DFT-HSE06 gives a (0001)-oriented NiLi2O2 surface (P-3m1, #164) (slab thickness = 14.8 Å) an average nearest-neighbor distance of 1.935 Å, a vertical distance between the film's topmost and bottommost nuclei of 13.62 Å and a smallest interatomic separation of 1.879 Å.
DFT-PBEsol gives a (101) film of Sc2Sb (about 7 Å thick, with Lu for the outermost Sc) an average nearest-neighbor distance of 2.949 Å, an out-of-plane distance between the outermost atoms of 6.396 Å and a dNN between a substituted site and the rest of the film of 2.876 Å.
DFT-PBEsol gives Cu substituting for W in hexagonal WSi2 (P6222) (1 in 9) a calculated E_gap (HOMO-LUMO) of 0.000 eV.
DFT-PBEsol predicts that MnCs2F5 (P4/mmm, #123) (remark: not the ground state) has a calculated widest DOS gap near the Fermi level EF of 0.597 eV and a calculated E_gap (HOMO-LUMO) of 0.226 eV.
PBEsol+DMFT predicts that Mn2Ag2AlS6 (C2/m) has a long-time d-shell moment in the paramagnet (maximum over sites) of 2.620 Bohr magnetons and a largest instantaneous d-shell magnetic moment of 2.930 Bohr magnetons.
MACE-MPA-0 (machine-learned potential) predicts that HfNi2As2 (P-3m1) has a single-crystal elastic constant C44 of 10.57 GPa and a polycrystalline Poisson's ratio ν (Hill average) of 0.404.
DFT (LDA) gives BaHBr2 (P2/m, #10) a calculated widest DOS gap near the Fermi level EF of 4.406 eV and a calculated E_gap (HOMO-LUMO) of 4.406 eV.
N12-SX gives a (010)-oriented Cs2SiH2F4 surface (C2/m, #12) (slab thickness = 8.8 Å) a calculated direct band gap of 5.085 eV.
r²SCAN+D3(BJ) predicts that Se(i)^× in Pt2TiTa2Se10 (P1, #1) (30 atoms/cell) has a D(E) averaged from about 0.4 eV below to about 0.4 eV above EF of 0.304 states/eV per atom.
PBE0 gives MnPO4 (Pnma) (remark: not the ground state; doubtful) a calculated widest DOS gap near the Fermi level EF of 2.842 eV.
PET-OMat-S (machine-learned potential) gives AlGa2AsTe3 (Cm, #8) a minimum optical phonon frequency ω_min at the Γ point (imaginary modes negative) of 32.48 cm^-1.
WC predicts that the (010) surface of In3PSb2 (Cm) (20.1 Å film) (remark: doubtful: it includes the strain energy of another functional's geometry) has an E_surf of 0.51 J/m2.